Calculated properties

## reduced-density amorphous InGaZnO₄ (ρ = 5.24 g cm⁻³), O atom (bonded to 1 In, 2 Ga and 1 Zn; 3.06 Å from the defect) at an O vacancy holding one H (charge -1; as H on metal; the missing O was bonded to 1 Ga and 2 Zn; nearest metals Zn at 1.3 Å, Zn at 1.6 Å, Ga at 1.7 Å, In at 3.1 Å and Zn at 3.5 Å)
LAK on r2SCAN geometries results
remark: such values missed their lab check; a learned potential made the glass; metals trap two of the electrons, and in HSE06 such forms are almost never as stable as charge +1
¹⁷O quadrupolar coupling constant C_Q: 2.68 MHz

## amorphous In-Ga-Zn oxide (In:Ga:Zn = 4:2:3), O atom (bonded to 2 In and 1 Ga; 3.89 Å from the defect) at an O vacancy (charge +2; the missing O was bonded to 1 In, 1 Ga and 2 Zn; nearest metals Zn at 2.1 Å, In at 2.5 Å, Ga at 2.6 Å, Zn at 2.7 Å and Zn at 3.5 Å)
HSE06 on r2SCAN geometries results
remark: such values missed their lab check; a learned potential made the glass; includes a lasting rearrangement of the glass
¹⁷O quadrupolar coupling constant C_Q: 4.29 MHz

## amorphous In-Ga-Zn-O (In:Ga:Zn = 1:1:4), O atom (bonded to 4 Zn; 3.00 Å from the defect) at an O vacancy holding one H (charge -1; as H on metal; the missing O was bonded to 1 Ga and 2 Zn; nearest metals Zn at 1.6 Å, Zn at 1.7 Å, Zn at 2.1 Å, Zn at 2.2 Å and Zn at 3.3 Å)
LAK on r2SCAN geometries results
remark: such values missed their lab check; a learned potential made the glass; it may ionize in a larger cell; metals trap two of the electrons, and in HSE06 such forms are almost never as stable as charge +1; includes a lasting rearrangement of the glass
¹⁷O quadrupolar coupling constant C_Q: -1.73 MHz

## amorphous In-Ga-Zn-O (In:Ga:Zn = 2:3:1), O atom (bonded to 1 In, 1 Ga and 2 Zn; to 1 In, 1 Ga and 1 Zn without the defect; 2.86 Å from the defect) at interstitial H (charge -1; as a hydroxyl; nearest metals Zn at 2.4 Å, In at 2.5 Å, In at 2.5 Å, In at 2.6 Å and In at 2.9 Å)
HSE06 on r2SCAN geometries results
remark: such values missed their lab check; a learned potential made the glass; metals trap two of the electrons, and in HSE06 such forms are almost never as stable as charge +1; includes a lasting rearrangement of the glass
¹⁷O quadrupolar coupling constant C_Q: -3.83 MHz

## amorphous In-Ga-Zn-O (In:Ga:Zn = 3:1:2), O atom (bonded to 3 In and 1 Zn; 2.76 Å from the defect) at interstitial H (charge -1; as H on metal; nearest metals In at 1.7 Å, Ga at 1.9 Å, Zn at 2.9 Å, Ga at 3.0 Å and Ga at 3.2 Å)
LAK on r2SCAN geometries results
remark: such values missed their lab check; a learned potential made the glass; usually not the lowest form at this charge
¹⁷O quadrupolar coupling constant C_Q: 3.84 MHz